Calculated properties

GaN (gallium nitride), hydrogen–manganese complex (Hᵢ–Mn_{Ga}), charge 0, spin 5/2, about C3v symmetry, nucleus: N with 4 Ga at 1.99 to 2.00 Å and 1 Mn at 2.46 Å, 2.46 Å from the atom with the most spin | HSE | site-projected net spin of p character (PAW sphere) 0.037 electrons